Formula	System	Theory	Remark	Result
adsorbed CF on Pt(111)	-	r²SCAN+rVV10//rev-vdW-DF2	the same calculation in rev-vdW-DF2 missed its lab check	formation energy referenced to gas-phase CH₄, HF and H₂ 1.09 eV
oxygen vacancy (V_O) in the vicinity of the GeO₂/Ge(111) interface	3.6 Å into the amorphous GeO2 from interface 1, at a site bonded to 2 Ge, Fermi level at the VBM of Ge, against O2 molecules	HISS	one site in one model; not checked against measurements	defect formation energy in charge state 0 3.49 eV; defect formation energy in charge state -1 5.45 eV; defect formation energy in charge state -2 7.00 eV
Ru(PF₃)₄(ads) on RuAl(110) with Al/Ru termination	-	RPBE//rev-vdW-DF2	the same calculation in rev-vdW-DF2 missed its lab check; some starts fell apart, so it may be short-lived	ΔE_f [Ru(s), HF(g), PH₃(g), H₂(g) reference] -6.02 eV
O vacancy near the monoclinic-ZrO₂(001)/amorphous-SiO₂ interface	5.9 Å into the monoclinic ZrO2 from interface 2, at a site bonded to 3 Zr, Fermi level at the VBM of monoclinic ZrO2, against O2 molecules	r²SCAN	one site in one model; not checked against measurements	defect formation energy in charge state +2 -0.02 eV; defect formation energy in charge state +1 2.99 eV; defect formation energy in charge state 0 6.44 eV; defect formation energy in charge state -1 10.67 eV; defect formation energy in charge state -2 15.04 eV